r2SCAN + T-matrix and Boltzmann transport predicts that the point defect Zn_C in cubic C (space group Fd-3m) (charge q = 0, 2S = 2, n_def = 1×10²⁰ cm⁻³) (remark: this method missed its lab check; leaves out scattering by the defect's spin or reorientation; rough, as its spin state depends on the k-points) has a lattice contribution to thermal conductivity at 300 K including boundary scattering with L_b = 20 nm of 58.6 W/(m K), a lattice contribution to thermal conductivity at 300 K including boundary scattering with L_b = 100 nm of 141 W/(m K) and a lattice contribution to thermal conductivity at 300 K including boundary scattering with L_b = 1000 nm of 222 W/(m K).

HSE06 on r2SCAN geometries gives CdTe (F-43m) with As on 3.12% of the Te sites (4.5×10²⁰ cm⁻³) (periodic array of neutral dopants, at the undoped r2SCAN+rVV10 lattice, no spin-orbit coupling) (remark: not checked against measurements) a number of free holes contributed by each dopant atom of 1 and a calculated band gap E_g of the undoped host of 1.543 eV.